First-principles data

[rev-vdW-DF2] CH3C(O)CHCCH adsorbed on Mo(321) (remark: this method missed its lab check): energy of formation from CH4(g), H2O(g) and H2(g) = 2.52 eV
[r²SCAN] N2 molecule at an interstitial site in amorphous InGaZnO with an In:Ga:Zn ratio of 2:1:3, at a site beside a void where it rests at charge 0 as an N2 molecule, with N bonded to In at 2.60 Å, and N bonded to Zn at 2.42 Å, Fermi level at the conduction band minimum, against N2 gas (remark: a learned potential made the glass; not checked against measurements; without dispersion; one site in one model; includes a lasting rearrangement of the glass): energy of formation for charge state 0 = 2.36 eV